Computed values

At the DFT-r2SCAN level, B5N3PAs (#44) (under +2.25% shear between [001] and [100]) shows a lowest optical-branch frequency at the BZ center (negative for an imaginary mode) of 182.5 1/cm. At the DFT-r2SCAN level, CoFe4Zr (#160) shows a crystal density of 7.706 g/cm^3, a mean distance to the closest neighbouring atom of 2.541 Å, a cell length a of 4.872 Å, a lattice parameter c of 11.75 Å, an avg. distance from Co to its 6 NNs of 2.411 Å and an avg. distance from Fe to its 6 NNs of 2.528 Å. According to DFT (LDA), Ti3Se2S4 (C2/m) has a volume per atom of 18 Å³/atom. At the DFT-r2SCAN level, W2NbHfN4 (#156) shows a volume per atom of 11 Å³/atom.